formula	space group	system	functional	calculated band gap [eV]	experiment
NbScBa2O6	Pmm2	-	PBE	1.26	-
CoCu3	R-3m	-	r2SCAN	0.00	-
In6PAs4Sb	Pm	+2% biaxial strain in the (001) plane, other dimensions held	PBE	0.00	-
Hg3SeTe2	P3m1	-3.6% uniaxial strain along [0001]	LDA	0.00	-
D022 GaMn3	-	+3% uniaxial strain along [100], other dimensions held	PBEsol	0.00	unstrained GaMn3 (tetragonal DO22, I4/mmm): band gap 0 eV (a metal, no gap)
ScB3As4	Imm2	at 3 GPa	rVV10	0.00	-
Hg3Cd2ZnS3Te3	Cm	-1% biaxial strain in the (001) plane	LDA	0.00	-
zinc silicon nitride (ZnSiN2)	P3m1	-	LDA	0.84	-
RuZr6HfN8	P2/m	-	HSE06	0.00	-
ordered In0.5Al0.5N	Cm	-	PBEsol	1.19	In0.5Al0.5N (alloy, wurtzite, P63mc): optical gap 2.56 eV (film, sputtered on sapphire, degenerate n-type 10^20-10^21 cm-3, Burstein-Moss shifted)
Sc2SnHfO6	R-3	at 3 GPa	HSE06	3.56	-
cubic monostrontium ruthenate	-	at 7.5 GPa	PBE	0.00	SrRuO3 (Pnma) at ambient pressure: band gap 0 eV (a metal, no gap)